DFT results

| Compound | Space group | System | Theory | Remark | Result |
|---|---|---|---|---|---|
| Ru | P63/mmc | adsorbed atomic N on the (0001) surface, unreconstructed, with the A step (close-packed, with a square microfacet), on the vicinal (01-19) surface with terraces 10.5 Å wide on average, between A and B steps in turn, one N per 8.1 Å of step, with N at the step, bonded to 1 Ru of the step's edge | DFT (PBEsol) | - | Δz above the unrelaxed step-edge atoms 1.45 Å; lateral offset from the unrelaxed step edge toward the lower terrace 0.81 Å; shortest nitrogen-ruthenium distance 1.65 Å |
| H-terminated Si(111) (one H per surface Si atom) | - | etch step (*Si)SiHCl2 + H2O(g) → *SiH + SiHCl2(OH)(g) (H2O breaking the last Si-Si back bond), lateral cell size: 1.15 nm² | HSE06-D3(BJ)//r²SCAN+rVV10 | its k-points omit Γ, so the gap may be too wide | calculated band gap of the thin slab before the reaction step, including surface states 1.85 eV; highest occupied orbital energy of the initial slab on the absolute vacuum scale -5.60 eV; E_LUMO (slab, before reaction, vs. vacuum) -3.74 eV; calculated electronic gap of the thin slab model at the TS geometry, counting surface states 1.85 eV; calculated thin-slab band gap including surface states after the reaction step and removal of any gaseous product 1.85 eV; highest occupied energy level of the slab relative to vacuum after the reaction step and removal of any gaseous product -5.27 eV |